Q: What does r2SCAN+rVV10 give for a gain peak (mostly the symmetric Si-H stretch of SiH3 bonded to Ge) in the infrared difference spectrum (after less before, reacting groups only, field normal to the surface, 20 cm-1 line width) of the step SiH4(g) → SiH3* + H* (at neighbouring atoms of two dimers in one row (bare Si and bare Ge)) on clean Si(001)-2×1 (2.4 nm² cell) (remark: the product may have lower forms)?
A: The harmonic frequency is 2208 cm^-1.

Q: What does PBEsol give for the band of the Hf-O stretch of OH bonded to Hf (mixed with the motion of the slab's own bonds; the highest in wavenumber of 3 such; one mode per cell) at the reacting site before the step Hf-O-H* + SiCl4 → Hf-O-SiCl3* + HCl (earlier: HfCl4 binds at O-H and loses Cl as HCl, then H2O replaces the grafted group's Cl with OH, releasing HCl (three times)) on (101) surface of α-cristobalite SiO2 with 4.9 Q³ silanols/nm² (1.6 nm² surface cell) (remark: such values missed their lab check in r2SCAN+rVV10; less sure, as it couples to atoms that were held)?
A: The harmonic frequency is 698 cm^-1.